Calculated properties

LDA predicts that a fcc copper(110) slab (7.5 Å thick film) has a WF of 4.50 eV. Measurements on it find a work function of 4.48 eV (fcc, single crystal, (110) face, photoemission).